Calculated properties

With DD-r2SCAN, we obtain for Ga on Si's site next to S on O's site in α-quartz SiO2 in P3221 (in its lowest form at each charge) (remark: the supercell may bias an open shell's anisotropy; not checked against measurements) a P$_{min}$ (q = 0), lowest principal value of the elastic dipole tensor P$_{ij}$ (P > 0 for expansion) of 1.3 eV, an intermediate principal elastic dipole component, charge 0 (sign convention: positive = expansive) of 4.7 eV and a highest principal component of the elastic dipole tensor, P$_{max}$ (charge state 0, positive for expansion of the host) of 10.2 eV.
With HSE06, we obtain for a substitutional Ru impurity at the Ga site in gallium arsenide (most stable configuration of each charge state) a P$_{min}$ (q = 0), lowest principal value of the elastic dipole tensor P$_{ij}$ (P > 0 for expansion) of -4.1 eV, an intermediate principal elastic dipole component, charge 0 (sign convention: positive = expansive) of -3.7 eV and a highest principal component of the elastic dipole tensor, P$_{max}$ (charge state 0, positive for expansion of the host) of 2.7 eV.
With DD-r2SCAN, we obtain for C on O's site next to La on Hf's site in HfO2 in Pca21 (in its lowest form at each charge) (remark: not checked against measurements) a lowest principal value of the force dipole tensor at defect charge q = -1, Fermi level at the top of the valence band (positive when it dilates the crystal) of 16.7 eV, a median eigenvalue of P$_{ij}$ for q = -1 and E$_F$ = E$_v$ (positive = lattice expansion) of 21.9 eV and a maximum eigenvalue of the elastic dipole tensor P$_{ij}$ for q = -1 and E$_F$ = E$_{VBM}$ (positive = expansive) of 35.5 eV.
Calculations on S on N's site next to a vacancy of Al in wurtzite AlN in P63mc (in its lowest form at each charge) with HSE06 (remark: not checked against measurements) yield a P$_{min}$ (q = 0), lowest principal value of the elastic dipole tensor P$_{ij}$ (P > 0 for expansion) of 10.4 eV, an intermediate principal elastic dipole component, charge 0 (sign convention: positive = expansive) of 14.5 eV and a highest principal component of the elastic dipole tensor, P$_{max}$ (charge state 0, positive for expansion of the host) of 17.2 eV.
Calculations on Mg on Ga's site next to S on O's site in β-Ga2O3 in C2/m (in its lowest form at each charge) with HSE06 (remark: the pair may not be bound; not checked against measurements) yield a lowest principal value of the force dipole tensor at defect charge q = -1, Fermi level at the top of the valence band (positive when it dilates the crystal) of 12.3 eV, a median eigenvalue of P$_{ij}$ for q = -1 and E$_F$ = E$_v$ (positive = lattice expansion) of 14.9 eV and a maximum eigenvalue of the elastic dipole tensor P$_{ij}$ for q = -1 and E$_F$ = E$_{VBM}$ (positive = expansive) of 21.4 eV.
With r2SCAN, we obtain for the Al–F complex (Al$_{Zr}$–F$_{O}$) in ordered Hf$_{0.5}$Zr$_{0.5}$O$_2$ in Pc (ordered alloy, lowest-energy configuration for each charge state) (remark: not checked against measurements) a lowest principal value of the force dipole tensor at defect charge q = -2, Fermi level at the top of the valence band (positive when it dilates the crystal) of -2.7 eV, a median eigenvalue of P$_{ij}$ for q = -2 and E$_F$ = E$_v$ (positive = lattice expansion) of 3.4 eV and a maximum eigenvalue of the elastic dipole tensor P$_{ij}$ for q = -2 and E$_F$ = E$_{VBM}$ (positive = expansive) of 9.3 eV.
With DD-r2SCAN, we obtain for Al on Si's site next to interstitial C in 4H-SiC in P63mc (in its lowest form at each charge) (remark: not checked against measurements) a lowest principal value of the force dipole tensor at defect charge q = -1, Fermi level at the top of the valence band (positive when it dilates the crystal) of 13.0 eV, a median eigenvalue of P$_{ij}$ for q = -1 and E$_F$ = E$_v$ (positive = lattice expansion) of 19.8 eV and a maximum eigenvalue of the elastic dipole tensor P$_{ij}$ for q = -1 and E$_F$ = E$_{VBM}$ (positive = expansive) of 30.5 eV.
Calculations on the Ga–Si complex (Ga$_{Al}$–Si$_{Al}$) in θ-alumina (most stable configuration of each charge state) with r2SCAN (remark: not checked against measurements) yield a lowest principal value of the force dipole tensor at defect charge q = +1, Fermi level at the top of the valence band (positive when it dilates the crystal) of -1.3 eV, a median eigenvalue of P$_{ij}$ for q = +1 and E$_F$ = E$_v$ (positive = lattice expansion) of 0.8 eV and a maximum eigenvalue of the elastic dipole tensor P$_{ij}$ for q = +1 and E$_F$ = E$_{VBM}$ (positive = expansive) of 2.0 eV.